Calculated properties

According to DFT-r2SCAN, hexagonal BaSrGa₂Si₂ (space group P6₃/mmc, No. 194) has an average Bader volume per Ba atom of 28.6 Å^3, an average Bader volume per Sr atom of 20.1 Å^3, an average Bader volume per Ga atom of 23.9 Å^3 and an average Bader volume per Si atom of 27.5 Å^3.
According to r2SCAN+rVV10, K2CeUS4 (space group P2/m) has an average Bader volume per K atom of 21.1 Å^3, an average Bader volume per Ce atom of 20.7 Å^3, an average Bader volume per U atom of 21.7 Å^3 and an average Bader volume per S atom of 33.8 Å^3.
According to r2SCAN+rVV10, SrAg3Bi2 (space group C2/m) has an average Bader volume per Sr atom of 20.3 Å^3, an average Bader volume per Ag atom of 21.8 Å^3 and an average Bader volume per Bi atom of 32.6 Å^3.
At the r2SCAN+rVV10 level, α-HfNBr shows an average Bader volume per Hf atom of 11.4 Å^3, an average Bader volume per N atom of 15.0 Å^3 and an average Bader volume per Br atom of 36.6 Å^3.
According to DFT-r2SCAN, Mg5Rh6Bi (space group Cmmm) has an average Bader volume per Mg atom of 5.2 Å^3, an average Bader volume per Rh atom of 23.2 Å^3 and an average Bader volume per Bi atom of 18.8 Å^3.
According to DFT-r2SCAN, Zr3InN (space group P4/mbm) has an average Bader volume per Zr atom of 16.7 Å^3, an average Bader volume per In atom of 29.0 Å^3 and an average Bader volume per N atom of 12.6 Å^3.
According to DFT-r2SCAN, orthorhombic Ir₂Si (space group Pnma, No. 62) has an average Bader volume per Ir atom of 16.5 Å^3 and an average Bader volume per Si atom of 7.4 Å^3.
At the r2SCAN+rVV10 level, La5IrS4 (space group I4/mmm) shows an average Bader volume per La atom of 22.2 Å^3, an average Bader volume per Ir atom of 31.9 Å^3 and an average Bader volume per S atom of 28.1 Å^3.
According to r2SCAN+rVV10, orthorhombic InPS₄ (space group C222₁, No. 20) has an average Bader volume per In atom of 18.1 Å^3, an average Bader volume per P atom of 10.3 Å^3 and an average Bader volume per S atom of 28.5 Å^3.
At the DFT-r2SCAN level, orthorhombic Cu₃MnS₄ (space group Pmn2₁, No. 31) shows an average Bader volume per Cu atom of 12.9 Å^3, an average Bader volume per Mn atom of 11.4 Å^3 and an average Bader volume per S atom of 24.2 Å^3.
At the DFT-r2SCAN level, Hf6CoIr5 (space group P2/m) shows an average Bader volume per Hf atom of 12.6 Å^3, an average Bader volume per Co atom of 15.8 Å^3 and an average Bader volume per Ir atom of 23.0 Å^3.
According to DFT-r2SCAN, monoclinic PbLuF₅ (space group C2/c, No. 15) has an average Bader volume per Pb atom of 19.7 Å^3, an average Bader volume per Lu atom of 11.1 Å^3 and an average Bader volume per F atom of 12.9 Å^3.
At the DFT-r2SCAN level, trigonal SrAl₂Sn₂ (space group P3̄m1, No. 164) shows an average Bader volume per Sr atom of 21.1 Å^3, an average Bader volume per Al atom of 14.2 Å^3 and an average Bader volume per Sn atom of 45.4 Å^3.
At the r2SCAN+rVV10 level, monoclinic MnFeSe₄ (space group P2/m, No. 10) shows an average Bader volume per Mn atom of 10.2 Å^3, an average Bader volume per Fe atom of 10.2 Å^3 and an average Bader volume per Se atom of 25.1 Å^3.
According to DFT-r2SCAN, monoclinic Li₃Pu₂HfSe₆ (space group C2/m, No. 12) has an average Bader volume per Li atom of 4.1 Å^3, an average Bader volume per Pu atom of 21.8 Å^3, an average Bader volume per Hf atom of 13.8 Å^3 and an average Bader volume per Se atom of 35.0 Å^3.
According to r2SCAN+rVV10, monoclinic Nb₂IrTe₆ (space group C2/m, No. 12) has an average Bader volume per Ir atom of 19.6 Å^3, an average Bader volume per Nb atom of 15.8 Å^3 and an average Bader volume per Te atom of 31.4 Å^3.
According to DFT-r2SCAN, HfNbNi6 (space group P-6m2) has an average Bader volume per Hf atom of 11.8 Å^3, an average Bader volume per Nb atom of 12.6 Å^3 and an average Bader volume per Ni atom of 12.3 Å^3.
At the r2SCAN+rVV10 level, monoclinic CsRb₃Np₂Te₆ (space group C2/m, No. 12) shows an average Bader volume per Cs atom of 38.6 Å^3, an average Bader volume per Rb atom of 31.6 Å^3, an average Bader volume per Np atom of 23.5 Å^3 and an average Bader volume per Te atom of 52.6 Å^3.
At the DFT-r2SCAN level, orthorhombic Sr₃IrGa (space group Pmmn, No. 59) shows an average Bader volume per Sr atom of 23.6 Å^3, an average Bader volume per Ir atom of 44.7 Å^3 and an average Bader volume per Ga atom of 42.7 Å^3.
According to DFT-r2SCAN, orthorhombic LaEuPt₂Ge₄ (space group Amm2, No. 38) has an average Bader volume per La atom of 22.2 Å^3, an average Bader volume per Eu atom of 19.8 Å^3, an average Bader volume per Pt atom of 23.5 Å^3 and an average Bader volume per Ge atom of 19.8 Å^3.
At the DFT-r2SCAN level, tetragonal YCoRuB₂ (space group I4̄m2, No. 119) shows an average Bader volume per Y atom of 14.6 Å^3, an average Bader volume per Co atom of 12.1 Å^3, an average Bader volume per Ru atom of 16.5 Å^3 and an average Bader volume per B atom of 11.3 Å^3.
At the DFT-r2SCAN level, TiMo3As4 (space group Pm) shows an average Bader volume per Ti atom of 10.1 Å^3, an average Bader volume per Mo atom of 15.0 Å^3 and an average Bader volume per As atom of 19.2 Å^3.
At the DFT-r2SCAN level, trigonal AgAl₂ (space group P3m1, No. 156) shows an average Bader volume per Ag atom of 19.9 Å^3 and an average Bader volume per Al atom of 14.6 Å^3.
At the DFT-r2SCAN level, orthorhombic Ca₄FeSn₈ (space group Pmm2, No. 25) shows an average Bader volume per Ca atom of 15.0 Å^3, an average Bader volume per Fe atom of 17.3 Å^3 and an average Bader volume per Sn atom of 33.6 Å^3.